Calculated properties

In2B2PSb3 (P-4m2) / r2SCAN meta-GGA / average volume per atom: 23.8 Å^3/atom